First-principles data

compound; symmetry; case; functional; cell volume per atom [Å^3/atom]
Ti3CuAl2; P2/m; biaxially strained by +1% in the (001) plane; EAM (force field); 16.6
BaSrIn4Bi4; P-3m1; -; DFT-PBE; 38.5
Hf3N2O3; Cmcm; -1.5% uniaxial strain along [100]; PET-MAD-S 1.6 (machine-learned potential); 13.9
Hf3TiO8; Cmmm; -; AM05+U; 10.3